DFT results

ordered In₀.₈Al₀.₂N (R3m, No. 160), -1.5% uniaxial strain along [1-100] by DFT (PBEsol) => strain energy 1.587 meV/atom, uniaxial stress (tension positive) -2.311 GPa
AuSbSe₂ (R3̄m, No. 166) by DFT (PBEsol) => incompressibility 84 GPa
LaCo (R3̄m, No. 166) by DFT (r2SCAN) => lowest zone-centre optic mode frequency (negative when imaginary) 25.55 cm-1
ordered Sc₀.₅In₀.₅N (R3m, No. 160), -0.75% uniaxial strain along [0001] by DFT (r2SCAN) => lattice parameter along the a axis 3.513 Å, unit cell dimension c 16.86 Å, calculated density 5.192 g/cm³, avg. NN distance r_NN 2.113 Å, minimum first-shell distance around Sc 2.086 Å, longest Sc bond length in the first coordination shell 2.118 Å
PbZnTe₂ (P3m1, No. 156) by HISS+SOC => theoretical direct gap E_g,dir 0.557 eV
CdPtSn₂O₆ (Cmmm, No. 65) by DFT (r2SCAN) (remark: without LO-TO splitting) => ω_max(Γ) 727 cm-1
ordered Cs₀.₂₅Rb₀.₂₅K₀.₅Br (P2/m, No. 10) by DFT (PBEsol) => static ε_r 6
Sc₂GeSe (R3̄m, No. 166), on the lattice of Sc2GeS by DFT (PBEsol) => in-plane ρ_0 × λ (⊥ c) 23.97 10⁻¹⁶ Ω m², c-axis resistivity scaling figure of merit (ρ_0λ) 39.60 10⁻¹⁶ Ω m²
ZrPdSn (F4̄3m, No. 216), +2% biaxial strain in the (111) plane by PET-MAD-S 1.6 (machine-learned potential) => strain energy 11.75 meV/atom, avg. in-plane stress (+ = tension) 4.261 GPa
ZrSc₇Bi₄ (I4̄2m, No. 121) by DFT (PBEsol) => E_f -0.6 eV per atom
HfZr₂C₃ (P3m1, No. 156), +1.6% biaxial strain in the (0001) plane by DFT (PBEsol) => mean atomic volume 16 Å3/atom
PF5 (P63/mmc) by HSE06+D3 => theoretical E_gap 10.0 eV
B₄P₃Sb (Amm2, No. 38), +0.75% uniaxial strain along [001] by GFN1-xTB (tight binding) => mean atomic volume 13 Å3/atom
RbCrSe2 (I-4m2) by SevenNet-0 (machine-learned potential) (remark: doubtful: it relaxed to a cell whose proportions differ from the given one's by over 8%; without LO-TO splitting) => ω_max(Γ) 215 cm-1
YNiAuZn (R3m, No. 160) by HISS => DOS near E_F (about ±0.2 eV) 0.438 states/eV per atom, mean Fermi velocity ⟨v_F⟩ 6.933 10⁵ m/s, G_Hill 32.90 GPa, aggregate Young's modulus Y (VRH) 88.27 GPa, elastic stiffness constant C11 154.4 GPa, elastic stiffness constant C12 84.83 GPa
SrEuPt₂Ge₆ (Amm2, No. 38) by MS-PBEl => mean atomic volume 20 Å3/atom
ordered In₀.₅Ga₀.₅Te (P3m1, No. 156) by DFT (LDA) (remark: without LO-TO splitting) => ω_max(Γ) 251 cm-1
Ti₃Ge (Pm3̄n, No. 223) by DFT (r2SCAN) => calculated density 5.635 g/cm³, avg. NN distance r_NN 2.590 Å, lattice parameter along the a axis 5.032 Å, average distance from the Ti site to its 14 nearest neighbors 2.924 Å
TiV2Ru (F-43m), at 9 GPa by DFT (PBEsol) => mean atomic volume 13 Å3/atom
AgInCl₃Br (P1, No. 1) by r2SCAN+D3(BJ)-ATM (remark: doubtful) => harmonic mean of the directional hole effective masses 1.839 m_0
Sn₆SiO₈ (F4̄3m, No. 216), at 5 GPa by hybrid DFT (HSE06) => theoretical E_gap 1.6 eV
Rb2PdH6 (Fm-3m), +0.8% uniaxial strain along [110] by DFT (r2SCAN) => theoretical direct gap E_g,dir 3.845 eV
CaLaPd2As2 (P-3m1) by DFT (r2SCAN) => lattice parameter along the a axis 4.313 Å, unit cell dimension c 8.151 Å, calculated density 6.851 g/cm³, avg. NN distance r_NN 2.724 Å
Ba₂Zn₂SiPb (Amm2, No. 38) by DFT (r2SCAN) (remark: doubtful: the k-mesh, or the interpolation on it, may be too coarse) => lattice parameter along the a axis 9.964 Å
t-LaNbO₄ by DFT (PBEsol) => static ε_r 18; vs measured: LaNbO4 (C2/c): static permittivity 19.3 (ceramic, microwave frequency)
Cs₃TeO₃F₃ (R3, No. 146) by DFT (r2SCAN) => static ε_r 9
RbKCaSnO4 (P2/m), +3% biaxial strain in the (001) plane by PBEsol+D3 => mean atomic volume 16 Å3/atom
CaRh2O6 (P-31m) by DFT (r2SCAN) (remark: doubtful: the average over energy may be far from the value at the Fermi level itself, and can even change the other way) => DOS near E_F (about ±0.2 eV) 0.467 states/eV per atom
TaW₂Mo₅ (I4/mmm, No. 139) by mBEEF => theoretical E_gap 0.0 eV
NbFe2Ni (P4/mmm), at 2.5 GPa by PBEsol+DMFT => largest persistent d-electron local moment in the paramagnet 0.910 Bohr magnetons, largest instantaneous d-shell magnetic moment 1.966 Bohr magnetons, mass enhancement m*/m 2.168
Zr₃TaC₂N₂ (R3̄m, No. 166), -3% biaxial strain in the (0001) plane by hybrid DFT (HSE06) => DOS near E_F (about ±0.2 eV) 0.241 states/eV per atom, strain energy 37.89 meV/atom, avg. in-plane stress (+ = tension) -17.99 GPa
NaAl₂BiO₆ (R3, No. 146) by r2SCAN+D3(BJ)-ATM (remark: doubtful) => static ε_r 12